{"compound": "ScHfPt4In2", "space_group": "P-6m2", "system": "neutral Hf vacancy, 32-atom cell", "method": "DFT-HSE06", "near-Fermi-level density of states (DOS, window half-width ≈ 0.4 eV) [states/eV per atom]": 0.426}
{"compound": "triclinic Ta5Ni4P4", "space_group": "P-1, no. 2", "system": "substitutional Al on the Ni site (AlNi), 1 in 8", "method": "DFT-PBEsol", "near-Fermi-level density of states (DOS, window half-width ≈ 0.4 eV) [states/eV per atom]": 0.367}
{"compound": "SrCa5Mg4", "space_group": "P4/mmm", "system": "Na substituting for Ca (site 2 of 3), 1 in 20", "method": "HISS", "near-Fermi-level density of states (DOS, window half-width ≈ 0.4 eV) [states/eV per atom]": 0.736}
{"compound": "Sr2RuZnO6", "space_group": "C2/m", "method": "DFT-HSE06", "near-Fermi-level density of states (DOS, window half-width ≈ 0.4 eV) [states/eV per atom]": 0.021, "spin polarisation in the vicinity of the Fermi level [%]": 97.97, "maximum spin magnetic moment on a single atom [Bohr magnetons]": 1.166}
{"compound": "rhombohedral ordered Ta0.5Nb0.5C", "space_group": "R3m, no. 160", "system": "substitutional O on the C site (OC) (site 2 of 8), 12.5% O", "method": "DFT-HSE06", "near-Fermi-level density of states (DOS, window half-width ≈ 0.4 eV) [states/eV per atom]": 0.286}
{"compound": "Zr2AgS4", "space_group": "I41/amd", "system": "Hf substituting for Zr, 1 in 8", "method": "mBEEF", "near-Fermi-level density of states (DOS, window half-width ≈ 0.4 eV) [states/eV per atom]": 0.393}
{"compound": "orthorhombic Pd2Au5Zn", "space_group": "Pbam, no. 55", "system": "substitutional Li on the Au site (LiAu) (site 2 of 3), 10% Li", "method": "DFT-PBEsol", "near-Fermi-level density of states (DOS, window half-width ≈ 0.4 eV) [states/eV per atom]": 0.268}
{"compound": "monoclinic Sc8P3S4", "space_group": "C2/m, no. 12", "system": "neutral P vacancy defect (VP) (site 2 of 2), 30-atom cell", "method": "DFT-HSE06", "near-Fermi-level density of states (DOS, window half-width ≈ 0.4 eV) [states/eV per atom]": 0.363}